Computed values

DFT (r2SCAN) predicts that AlNi in Pm-3m (in tension along [111], other stresses relaxed) has a stiffness of the softest long-wavelength acoustic wave (at 10% tensile strain) of 21.6 GPa and a stiffness of the softest long-wavelength acoustic wave (at 12.5% tensile strain) of 17.0 GPa.
HSE06-D3(BJ)//r2SCAN+rVV10 gives the reaction Ru(chd)(CO)3 → Ru(chd)(CO)2* + CO (neutral ligand's displacement; chd = 1,3-cyclohexadiene) on α-phase Al2O3(0001) surface after hydroxylation, with an areal density of bridging OH of 15.3 nm⁻² (1.37 nm² cell) (remark: not checked against measurements) an adsorption energy before reaction (negative if bound) of -0.85 eV, a reaction energy (from the separated reactants to the separated products) of 0.98 eV, a reaction energy (from the separated reactants to the separated products, at the best site found) of 0.47 eV, a reaction energy (from the separated reactants to the adsorbed products, before desorption) of 0.70 eV and a desorption energy of the gaseous product of 0.28 eV.
RPBE//rev-vdW-DF2 gives a (110)-oriented surface of ScAl3 in Pm-3m (outer planes as cut: AlSc/Al2/AlSc/Al2 at depths of 0.0/1.4/2.9/4.3 Å) (remark: not checked against measurements) a work function of 3.52 eV.
PBE0-D3(BJ)//ωB97X-D3(BJ) gives an intermediate minimum on the potential energy surface for the gas-phase ligand exchange RuOF4 + AlCl3 → RuOClF3 + AlCl2F (singlet, with both the old and the new bonds) (remark: not checked against measurements) an enthalpy at 298 K relative to the separated reactants of -113.1 kJ/mol.
r2SCAN ΔSCF on HSE06 geometries predicts that an O atom (bonded to 2 Si at 1.61 to 1.62 Å with an angle of 144°; 5.9 Å into the amorphous SiO2 from the interface) in a stack of o-Hf0.5Zr0.5O2(100) on a-SiO2 (remark: atoms' shifts narrowly missed their lab check; one small model of the interface; the alloy is an ordered stand-in; includes this model's interface dipole) has a core-level O 1s binding-energy shift (relative to the mean line inside the orthorhombic Hf0.5Zr0.5O2) of 2.10 eV.
HSE06+rVV10 on r2SCAN+rVV10 geometries gives one Sb atom on free-standing monolayer 1H-MoS2 with two S vacancies, one in each face and as close as they can be (where it lands, in a periodic sheet of 79 atoms) a highest filled level relative to the vacuum (on the atom's side) of -6.15 eV and a lowest empty level relative to the vacuum (on the atom's side) of -5.43 eV.
LAK on r2SCAN geometries gives 4H-SiC (P63mc) with Bi on 2.08% of the Si sites (1.0×10²¹ cm⁻³) (periodic array of neutral dopants, site beside 4 C (quasi-cubic), at the undoped r2SCAN lattice, site symmetry 3m, no spin-orbit coupling) (remark: not checked against measurements; another form is close in energy, and other methods may prefer it) a calculated mean energy of the majority-spin impurity band in the gap (above the valence band edge) of 2.68 eV, a calculated bottom of the majority-spin impurity band in the gap (above the valence band edge) of 2.26 eV, a calculated top of the majority-spin impurity band in the gap (above the valence band edge) of 2.88 eV, a filling of the majority-spin impurity band in the gap of 88 %, a share on Bi of the majority-spin impurity band in the gap of 32 % and a share on Bi's neighbors of the majority-spin impurity band in the gap of 40 %.
r2SCAN with semicore states gives an O atom (bonded to 3 In and 1 Ga at 1.97 to 2.25 Å) in In-Ga-Zn oxide (amorphous, 2:2:1 metal atomic ratio) (defect-free, quenched sample 8) (remark: such values missed their lab check; a learned potential made the glass) a quadrupole coupling C_Q of ¹⁷O of 1.09 MHz.